Computed values

According to r2SCAN meta-GGA, cubic In₄AsBi₃ (P4̄3m, #215) has a density of 6.726 g/cm³, a mean distance to the nearest neighbour of 2.785 Å, a lattice constant a of 6.594 Å and a mean distance from the In site to its 4 nearest neighbours of 2.857 Å.
According to GGA-PBEsol, trigonal AuPbAs (P3m1, #156) (in the AuSnAs lattice) has a lowest optical phonon at the zone centre (negative if imaginary) of 88.92 cm⁻¹.
At the PET-OMat-S (machine-learned potential) level, orthorhombic SnTe₂ (Fdd2, #43) shows a volume of 46 Å³ per atom.
At the SOGGA level, AgLiAl2Se4 (I-4) (remark: doubtful) shows a hole mass (harmonic mean over directions) of 0.574 m_e.
Measurements on unstrained AgAlS2 (chalcopyrite, I-42d) find a band gap of 3.13 eV. According to HSE06 hybrid DFT, chalcopyrite AgAlS₂ (biaxially strained by +1.2% in the (110) plane) has a computed band gap of 3.1 eV.
According to HSE06 hybrid DFT, tetragonal La₂IrCuC (P4/mmm, #123) has a formation energy of -0.5 eV per atom.
According to HSE06 hybrid DFT, Ag4ICl3 (Pm-3m) (remark: doubtful: it includes the strain energy of another functional's geometry) has an energy of mixing from AgCl and AgI in the Fm-3m structure of 15.67 meV/atom.
At the SevenNet-l3i5 (machine-learned potential) level, trigonal SrCa₂N₂ (P3̄m1, #164) (remark: without LO-TO splitting) shows a highest zone-center phonon frequency of 382 cm⁻¹.
According to r2SCAN meta-GGA, monoclinic CdZn₅SSe₅ (Cm, #8) (+1.2% [001]/[010] shear strain) (remark: without LO-TO splitting) has a highest zone-center phonon frequency of 307 cm⁻¹.
At the DFT-LDA level, orthorhombic Pt₂AgGa (Fmmm, #69) shows a density of states within about 0.4 eV of the Fermi level of 0.267 states/eV per atom.
At the HSE06 hybrid DFT level, tetragonal NiAu₂In (P4/mmm, #123) shows a formation energy of 0.0 eV per atom.
At the r²SCAN+SOC level, monoclinic ordered Zr₀.₅Ti₁.₅C (Pm, #6) shows a density of states within about 0.2 eV of the Fermi level of 0.604 states/eV per atom.
Experimentally, ZnSiAs2 (I-42d) at ambient pressure has a smallest direct gap of 2.13 eV (300 K, A transition, electroreflectance). According to TASK, chalcopyrite ZnSiAs₂ (under 6 GPa pressure) has a computed smallest direct gap of 1.745 eV.
According to DFT-LDA, monoclinic HfW₂MoSi₄ (Pm, #6) (remark: doubtful: it includes the strain energy of another functional's geometry) has a formation energy of -0.3 eV per atom.
At the PBEsol+DMFT level, tetragonal BaMn₂PAs (I4mm, #107) shows a largest lasting moment of a d shell in the paramagnet of 1.895 μB and a largest instantaneous moment of a d shell of 2.608 μB.
At the r2SCAN meta-GGA level, triclinic BaCu₂GeS₃Se (P1, #1) (biaxially strained by +2% in the (100) plane) shows a longest distance from S to its first shell of neighbours of 2.478 Å and a strain normal to the (100) plane of -1.619 %.
At the PBEsol on HSE06 bands + spin-orbit coupling level, InAsO3 (R3m) shows an electron mobility at 300 K (mean over directions) of 59.31 cm²/(V s), an electron mobility at 300 K (in the basal plane) of 59.91 cm²/(V s) and an electron mobility at 300 K (along c) of 58.09 cm²/(V s).
According to DD-RSH-CAM+SOC, IrSbP (P21/c) (+1.5% biaxial strain in the (001) plane) has a computed smallest direct gap of 1.086 eV.
At the HSE06 hybrid DFT level, rhombohedral Ca₂CuPt₃ (R3̄m, #166) shows a volume of 18 Å³ per atom.
At the MACE-MPA-0 (machine-learned potential) level, monoclinic Pt₂Cu₂AsPS₄ (Cm, #8) shows a volume of 18 Å³ per atom.
At the rVV10 level, merenskyite (PdTe₂) shows a density of states within about 0.2 eV of the Fermi level of 0.521 states/eV per atom and a mean Fermi velocity of 6.178 10⁵ m/s.
According to HSE06 hybrid DFT, tetragonal Zr₂Ta₂Cu (I4/mmm, #139) (remark: doubtful: it includes the strain energy of another functional's geometry) has a formation energy of 0.0 eV per atom.
Experimentally, unstrained Nb2O5 (amorphous) has a band gap of 3.4 eV. At the GW (G0W0@r²SCAN) level, R-Nb₂O₅ (uniaxial strain ∥ [010]: -1%) shows a computed band gap of 3.9 eV.
According to GGA-PBEsol, tetragonal Li₂CdSiSe₄ (I4̄, #82) has a volume of 24 Å³ per atom.